Computed values

| compound | case | theory | remark | result |
|---|---|---|---|---|
| gas-phase dissociation EtSH → CH2SH + CH3 | parent molecule: ethanethiol | r2SCAN-D4//ωB97X-D3(BJ) | not checked against measurements | 0 K bond dissociation energy 3.17 eV |
| gas-phase addition MoO2(acac)2 + NH3 → MoO(acac)2(NH2)(OH) | acac: acetylacetonate | ωB97X-D3(BJ) | - | reaction entropy ΔS_r (298 K, 1 bar) -156.6 J/(mol K); zero-point vibrational energy contribution to the heat of reaction 7.0 kJ/mol |
| surface reaction Mo(OH)Cl4(ads) → MoCl4(ads) + OH(ads) on Mo/N-terminated β-Mo2N(001) | - | optB88-vdW//rev-vdW-DF2 | the same calculation in rev-vdW-DF2 missed its lab check | reaction barrier measured from the adsorbed reactant 0.82 eV |
| Cd-substituted wurtzite ZnO (25% cation-site substitution) | (0001) layer biaxially strained by -2%, one Zn36Cd12O48 quasirandom cell, no configurational averaging | r2SCAN+rVV10 | not checked against measurements | open-circuit longitudinal sound velocity along the c axis 6.22 km/s |
| reduced-density amorphous InGaZnO4 (ρ = 5.24 g cm⁻³) | In atom (neighbours O at 2.06, 2.08, 2.09, 2.15 and 2.16 Å; nearest metal Ga at 2.93 Å; 4.96 Å from the defect) at an O vacancy holding one H (charge 0; as H on metal; the missing O was bonded to 1 In, 1 Ga and 1 Zn; nearest metals Ga at 1.9 Å, Zn at 2.3 Å, In at 2.3 Å, Zn at 2.7 Å and In at 3.2 Å) | DFT (r2SCAN) | not checked against measurements; a learned potential made the glass; it may ionize in a larger cell; this method's Ga and In couplings were 30 to 70% too small in two measured radicals; the isotropic part lacks core polarization; this form is never the stable one in HSE06 | ¹¹⁵In Fermi contact hyperfine coupling 56.7 MHz; principal hyperfine parameter A_ii of ¹¹⁵In (smallest in magnitude) 56.5 MHz; ¹¹⁵In hyperfine coupling tensor principal component (intermediate in magnitude) 56.7 MHz; largest-magnitude eigenvalue of the In-115 hyperfine matrix 57.0 MHz |
| diamond cubic Si | complex formed by a substitutional In atom and a substitutional Al atom, lowest-energy configuration for each charge state | hybrid DFT (HSE06) | - | lowest of the three principal elastic dipole components, charge -1, Fermi level pinned to the VBM (positive = lattice dilation) 4.9 eV; elastic dipole tensor, middle principal component, q = -1, E_F at VBM, positive if the defect expands the lattice 13.0 eV; maximum principal elastic dipole, charge -1, E_F − E_VBM = 0 (positive for expansion) 13.0 eV |
| uncovered (111) face of iridium | surface Ir atom (bonded to 9 Ir, and to Ge of the adsorbate; 0.1 Å above the adsorbate-free surface's top heavy atom) beside the adsorbed product of the step GeH4 → GeH3* + H*, areal coverage of 0.98 per square nanometer | r2SCAN ΔSCF on r2SCAN+rVV10 geometries | its lab check passed, but had no case like this; the product may have lower forms | Ir 4f7/2 core-electron binding energy (CEBE) from E_F on a scale anchored to one measured line 60.41 eV; Ir 4f7/2 BE shift from the substrate signal -0.40 eV; initial-state term of ΔE_B(Ir 4f7/2) relative to the substrate line -0.54 eV; core-hole screening contribution to the Ir 4f7/2 BE shift relative to the substrate signal 0.14 eV |
| bare TiN(100) | C atom (in C3H7Cl2Si; bonded to 2 H and 2 C) of reacted Si(nPr)Cl3 (split into C3H7Cl2Si (on Ti) and Cl (on Ti)), coverage 0.86 per nm² | r2SCAN on r2SCAN+rVV10 geometries | other products may be lower | atoms-in-molecules (AIM) charge on C in the ground state 0.00 e |